First-principles data

| Formula | Case | Functional | Remark | Result |
|---|---|---|---|---|
| P-4m2 Si3Ge with 3.8×10²⁰ C atoms/cm³ occupying 1.04% of the Si positions | ordered alloy, neutral dopants in periodic images, 4 Si neighbours, cell of undoped host at r2SCAN, -42m, no SOC | TASK on r2SCAN geometries | not checked against measurements; another form is close in energy, and other methods may prefer it | number of free carriers each dopant contributes to the host bands 0.00 |
| 2H-MoTe2 (space group P63/mmc) with Ti replacing 4.17% of the Mo atoms (5.4×10²⁰ cm⁻³) | bulk layered, fixed cell of the undoped crystal (r2SCAN+rVV10), periodic neutral dopants, C2v site, SOC excluded | LAK on r2SCAN+rVV10 geometries | not checked against measurements; another form is close in energy, and other methods may prefer it; one dopant per cell can't show mixed charge states | number of free carriers each dopant contributes to the host bands 0.00 |
| Zn2SnO4 (P4122) with 6.25% Ge substitution for Zn (1.5×10²¹ cm⁻³) | neutral dopant in a periodic supercell, site coordinated by 4 O, undoped r2SCAN lattice parameters, site symmetry 2, without SOC | HSE06 on r2SCAN geometries | not checked against measurements; another form is close in energy, and other methods may prefer it; one dopant per cell can't show mixed charge states | number of free carriers each dopant contributes to the host bands 0.00 |
| rutile GeO2 (P42/mnm) with Nb on 2.08% of the Ge sites (7.5×10²⁰ cm⁻³) | periodic array of neutral dopants, at the undoped r2SCAN lattice, no spin-orbit coupling | r2SCAN meta-GGA | not checked against measurements; one dopant per cell can't show mixed charge states | number of free carriers each dopant contributes to the host bands 0.00 |
| selenium-doped In2O3 (Ia-3) containing 4.8×10²⁰ cm⁻³ of substitutional Se_O (1.04% of that sublattice) | without spin-orbit coupling, periodic arrangement of neutral dopant atoms, undoped bulk r2SCAN cell dimensions | r2SCAN meta-GGA | not checked against measurements | number of free carriers each dopant contributes to the host bands 0.00 |
| Pmc21 MgZnO2 doped with 2.6×10^21 cm^-3 Sb on Mg sites (12.5% substitution) | ordered alloy host, neutral periodic dopants, undoped r2SCAN lattice kept, Wyckoff site symmetry m, no SOC | r2SCAN meta-GGA | not checked against measurements; the host is distorted throughout the cell; another form is close in energy, and other methods may prefer it; one dopant per cell can't show mixed charge states | number of free carriers each dopant contributes to the host bands 0.00 |
| Ge-substituted cubic SrTiO3 (Pm-3m) ([Ge] = 1.0×10²¹ cm⁻³, 6.25% of Ti sites) | without spin-orbit coupling, periodic arrangement of neutral dopant atoms, undoped bulk r2SCAN cell dimensions | r2SCAN meta-GGA | not checked against measurements | number of free carriers each dopant contributes to the host bands 0.00 |
| Zn2SnO4 (P4122) with Ce on 25% of the Sn sites (3.1×10²¹ cm⁻³) | periodic array of neutral dopants, at the undoped r2SCAN lattice, no spin-orbit coupling | TASK on r2SCAN geometries | not checked against measurements | number of free carriers each dopant contributes to the host bands 0.00 |
| cubic SrTiO3 (Pm-3m) with Sn on 12.5% of the Ti sites (2.1×10²¹ cm⁻³) | periodic array of neutral dopants, at the undoped r2SCAN lattice, no spin-orbit coupling | HSE06 on r2SCAN geometries | not checked against measurements; forms that distort the whole host were lower | number of free carriers each dopant contributes to the host bands 0.00; calculated gap between occupied and unoccupied bands of the doped supercell at the sampled k-points 3.444 eV |